Calculated properties

When the nitrogen–vacancy pair (N_Ge–V_Ge) in diamond-cubic Ge (at the measured lattice, charge 0, spin 1/2, about Cs symmetry, nucleus: Ge with 3 Ge at 2.47 to 2.55 Å, 3.53 Å from the atom with the most spin, mean of 2 alike) is calculated with DD-PBE0 on HSE06 geometries (remark: probably depends on the cell's size; sensitive to the k-mesh), the N↑ − N↓ in the atom's Voronoi cell is 0.042 electrons.

When the scandium–lithium complex (Sc_Hf–Liᵢ) in monoclinic HfO₂ in P2₁/c (charge +1, spin 1/2, about C1 symmetry, nucleus: Hf with 7 O at 2.04 to 2.21 Å, 2.21 Å from the atom with the most spin) is calculated with hybrid DFT (HSE06), the N↑ − N↓ in the atom's Voronoi cell is -0.011 electrons, the p contribution to the site's PAW-sphere spin magnetisation is -0.001 electrons and the atomic d spin population ρd (PAW sphere) is -0.012 electrons.

When the platinum–tin complex (Pt_Si–Sn_Si) in diamond cubic Si in Fd-3m (charge -1, spin 1/2, about C1 symmetry, nucleus: Pt with 3 Si at 2.31 Å and 1 Sn at 2.56 Å, part of the defect and with the most spin) is calculated with PBEsol on HSE06 geometries (remark: not a gapped ground state in this method; sensitive to the k-mesh), the N↑ − N↓ in the atom's Voronoi cell is 0.094 electrons.

We ran PBEsol on HSE06 geometries on the aluminum–tantalum complex (Al_Hf–Ta_Hf) in ordered Hf₀.₅Zr₀.₅O₂ in Pc (polar orthorhombic phase, Hf and Zr in alternate (001) planes, charge -1, spin 1/2, about C1 symmetry, nucleus: Zr with 7 O at 2.02 to 2.31 Å, 3.43 Å from the atom with the most spin) and found that its N↑ − N↓ in the atom's Voronoi cell is 0.029 electrons.

When the titanium–oxygen complex (Ti_Si–Oᵢ) in 4H-SiC (4H polytype, charge +1, spin 1/2, on the quasi-cubic site of Si, about Cs symmetry, nucleus: Si with 4 C at 1.84 to 1.88 Å, 1.84 Å from the atom with the most spin, mean of 2 alike) is calculated with r2SCAN on HSE06 geometries, the N↑ − N↓ in the atom's Voronoi cell is 0.000 electrons.

We ran r2SCAN on HSE06 geometries on a substitutional chromium impurity at the aluminum site in alpha-Al₂O₃ (charge +2, spin 1/2, about C1 symmetry, nucleus: Al with 6 O at 1.82 to 2.05 Å, 2.84 Å from the atom with the most spin) and found that its N↑ − N↓ in the atom's Voronoi cell is 0.004 electrons.

When the tin–hydrogen complex (Sn_Ge–Hᵢ) in zinc-blende Si₀.₅Ge₀.₅ (an ordered alloy, charge 0, spin 1/2, about C3v symmetry, nucleus: Sn with 4 Si at 2.55 to 2.85 Å, part of the defect and with the most spin) is calculated with PBEsol on HSE06 geometries (remark: this charge is never the stable one; sensitive to the k-mesh), the N↑ − N↓ in the atom's Voronoi cell is 0.125 electrons.

We ran r2SCAN on HSE06 geometries on the selenium–vacancy complex (Se_As–V_Ga) in zinc-blende GaAs in F-43m (charge -1, spin 1/2, about Cs symmetry, nucleus: Ga with 4 As at 2.43 to 2.47 Å, 2.43 Å from the atom with the most spin, mean of 2 alike) (remark: probably depends on the cell's size) and found that its N↑ − N↓ in the atom's Voronoi cell is 0.006 electrons.

When Ca on Ga's site next to Sc on Ga's site in wurtzite GaN in P63mc (charge 0, spin 1/2, about C1 symmetry, nucleus: Sc with 4 N at 2.01 to 2.08 Å, part of the defect, 4.9 Å from the atom with the most spin) is calculated with DD-PBE0 on HSE06 geometries, the N↑ − N↓ in the atom's Voronoi cell is 0.000 electrons.

When the yttrium–yttrium complex (Y_Al–Y_Al) in wurtzite AlN in P6₃mc (charge -1, spin 1/2, about Cs symmetry, nucleus: N with 4 Al at 1.87 to 1.94 Å, 3.64 Å from the atom with the most spin) is calculated with r2SCAN on HSE06 geometries, the N↑ − N↓ in the atom's Voronoi cell is 0.045 electrons.

We ran DD-PBE0 on HSE06 geometries on Ge on Si's site next to Hf on Si's site in alpha-quartz SiO2 in P3221 (charge -1, spin 1/2, about C1 symmetry, nucleus: Si with 4 O at 1.59 to 1.64 Å, 3.08 Å from the atom with the most spin) (remark: a lower, rearranged state exists) and found that its N↑ − N↓ in the atom's Voronoi cell is 0.007 electrons.

We ran hybrid DFT (HSE06) on the phosphorus–titanium complex (P_Si–Ti_Hf) in HfSiO₄ in I4₁/amd (charge -2, spin 1/2, about C1 symmetry, nucleus: P with 3 O at 1.56 to 1.59 Å and 1 Si at 2.30 Å, part of the defect, 2.95 Å from the atom with the most spin) and found that its N↑ − N↓ in the atom's Voronoi cell is 0.000 electrons.

We ran DD-PBE0 on HSE06 geometries on the fluorine–nitrogen complex (F_O–N_O) in rutile SnO₂ (charge +1, spin 1/2, about C2v symmetry, nucleus: Sn with 4 O at 2.01 to 2.05 Å, 1 N at 2.09 Å and 1 F at 2.24 Å, 2.09 Å from the atom with the most spin, mean of 2 alike) and found that its N↑ − N↓ in the atom's Voronoi cell is -0.007 electrons.